| compound | symmetry | system | theory | surface energy per unit area [J/m2] |
|---|---|---|---|---|
| TeSO6 | C2/m | (001) surface | r²SCAN+D4 | 0.12 |
| KNi2P4 | I4/mmm | (211) surface, no spin | DFT-PBEsol | 0.76 |
| orthorhombic RbCuHfS3(130) surface | Cmcm, #63 | - | DFT (r2SCAN) | 0.44 |
| B5AsP4 | C2221 | (401) surface | r²SCAN+rVV10 | 2.30 |
| monoclinic ScAl7O12(10-1) surface | Pc, #7 | - | DFT (r2SCAN) | 1.74 |
| tetragonal RbAg7Bi8F32(100) surface | P4/mmm, #123 | - | DFT (r2SCAN) | 0.36 |
| InSnNb2S4 | Pmm2 | (010) surface | r²SCAN+rVV10 | 0.55 |
| orthorhombic Hf3TiN2(113) surface | Amm2, #38 | - | DFT (r2SCAN) | 2.44 |